DFT results

(001) C49 titanium disilicide surface (Cmcm, no. 63), 8.9 Å thick
functional: DFT-LDA
remark: doubtful: it includes the strain energy of another functional's geometry
E<sub>surf</sub>: 2.0 J m⁻²

rock-salt VC (Fm-3m), (001) surface, 22.6 Å film
functional: GGA-PBEsol
E<sub>surf</sub>: 1.5 J m⁻²
observed: VC (Fm-3m): mean surface energy 1.35 J/m²

Sc3Ga2N5 (C2/m), (001) surface, 14.8 Å film
functional: GGA-PBEsol
E<sub>surf</sub>: 1.9 J m⁻²

(110) FeNiP<sub>4</sub> surface (P2/m, no. 10), 7.5 Å thick
functional: r²SCAN
remark: doubtful: it includes the strain energy of another functional's geometry
E<sub>surf</sub>: 1.1 J m⁻²

(110) NbRu<sub>2</sub>Ti surface (Fm-3m, no. 225), 4.4 Å thick
functional: SevenNet-0 (machine-learned potential)
E<sub>surf</sub>: 1.2 J m⁻²

(010) P<sub>2</sub>RuW surface (Pmn2<sub>1</sub>, no. 31), 5.8 Å thick
functional: GGA-PBEsol
E<sub>surf</sub>: 2.3 J m⁻²

(100) NiRuSi<sub>2</sub> surface (Pmn2<sub>1</sub>, no. 31), 9.0 Å thick
functional: r2SCAN+rVV10
remark: doubtful: it includes the strain energy of another functional's geometry
E<sub>surf</sub>: 2.4 J m⁻²

Sr2TiSnO6 (I4/m), (100) surface, 11.2 Å film
functional: PET-OMat-S+D3(BJ) (machine-learned potential)
E<sub>surf</sub>: 1.3 J m⁻²

(10-10) In<sub>3</sub>Ni<sub>2</sub> surface (P-3m1, no. 164), 3.8 Å thick
functional: SevenNet-0 (machine-learned potential)
E<sub>surf</sub>: 1.0 J m⁻²

(110) Ni<sub>2</sub>RuSi<sub>6</sub> surface (Immm, no. 71), 6.3 Å thick
functional: RPBE
remark: doubtful: it includes the strain energy of another functional's geometry
E<sub>surf</sub>: 1.1 J m⁻²

(11-20) ordered Mg<sub>0.5</sub>Cd<sub>0.5</sub>Te surface (R3m, no. 160), 9.3 Å thick
functional: GGA-PBE
E<sub>surf</sub>: 0.3 J m⁻²

(11-20) Al<sub>3</sub>As<sub>3</sub>Ga<sub>2</sub>P<sub>2</sub> surface (R3m, no. 160), 5.9 Å thick
functional: GGA-PBEsol
E<sub>surf</sub>: 0.9 J m⁻²

(110) fcc cobalt metal surface, 3.7 Å thick
functional: EAM (force field)
E<sub>surf</sub>: 3.5 J m⁻²
observed: Co (Fm-3m): mean surface energy 2.282 J/m² (high temperature, near melting point)

(001) rock-salt aluminium arsenide surface (Fm-3m, no. 225), 10.5 Å thick
functional: PET-OMAD-S (machine-learned potential)
E<sub>surf</sub>: 0.4 J m⁻²

(110) silicon dioxide surface (I-4, no. 82), 12.3 Å thick
functional: BKS (force field)
remark: doubtful
E<sub>surf</sub>: 2.5 J m⁻²
observed: SiO2 (phase not stated): mean surface energy 0.287 J/m²

(010) ordered Hf<sub>0.5</sub>Zr<sub>0.5</sub>O<sub>2</sub> surface (P2<sub>1</sub>/c, no. 14), 4.8 Å thick
functional: SevenNet-0+D3(BJ) (machine-learned potential)
E<sub>surf</sub>: 1.4 J m⁻²

(100) ordered NaCl<sub>0.2</sub>Br<sub>0.8</sub> surface (I4/mmm, no. 139), 4.2 Å thick
functional: GGA-PBE
E<sub>surf</sub>: 0.2 J m⁻²

CrMnAs2 (Pmc21), (010) surface, 6.1 Å film
functional: GGA-PBEsol
E<sub>surf</sub>: 2.3 J m⁻²

(001) FeNi surface (C2/m, no. 12), 8.5 Å thick
functional: r²SCAN
remark: doubtful: it includes the strain energy of another functional's geometry
E<sub>surf</sub>: 2.4 J m⁻²

(001) monoclinic AlGaO<sub>3</sub> surface, 16.7 Å thick
functional: SevenNet-0 (machine-learned potential)
E<sub>surf</sub>: 1.1 J m⁻²

(001) Al<sub>4</sub>GeO<sub>8</sub> surface (C2/m, no. 12), 15.1 Å thick
functional: rigid-ion Morse (force field)
E<sub>surf</sub>: 2.4 J m⁻²

rock-salt TiN (Fm-3m), (001) surface, 12.8 Å film
functional: AM05
remark: doubtful: it includes the strain energy of another functional's geometry
E<sub>surf</sub>: 1.5 J m⁻²

(100) ordered Sn<sub>0.5</sub>Ge<sub>0.5</sub>O<sub>2</sub> surface (Cmmm, no. 65), 9.7 Å thick
functional: rigid-ion Morse (force field)
E<sub>surf</sub>: 2.2 J m⁻²

(100) Cu2Sb-type manganese aluminum germanide surface (P4/nmm, no. 129), 3.8 Å thick
functional: PET-OMat-S (machine-learned potential)
E<sub>surf</sub>: 1.3 J m⁻²